| formula | symmetry | system | theory | result |
|---|---|---|---|---|
| ordered Sr0.5Ca0.5SO4 | R-3 | - | DFT-r2SCAN | bulk modulus 60 GPa |
| cobalt nickel germanide (CoNi3Ge2) | P4mm | biaxially strained by +2.4% in the (001) plane | r2SCAN-L | optical reflectance for 589 nm light 58.32 %; refractive index at 589 nm 2.822; extinction coefficient at 589 nm 3.532; refractive index at 193 nm 1.324; extinction coefficient at 193 nm 1.882 |